| Formula | Space group | Case | Method | Remark | e²qQ/h (⁹¹Zr) [MHz] | ∫(ρ↑ − ρ↓) dV over the atom's Voronoi cell [electrons] |
|---|---|---|---|---|---|---|
| monoclinic ZrO2 | P21/c, #14 | complex of substitutional carbon on the oxygen site and substitutional chlorine on the oxygen site, charge 0, spin 1/2, on the O site with 4 Zr at a mean 2.21 Å and the O site with 3 Zr at a mean 2.09 Å, about C1 symmetry, nucleus: Zr with 6 O at 2.09 to 2.23 Å, 1 C at 2.27 Å and 1 Cl at 3.24 Å, 2.27 Å from the atom with the most spin | PBEsol on HSE06 geometries | this charge is never the stable one | 25.5 | 0.009 |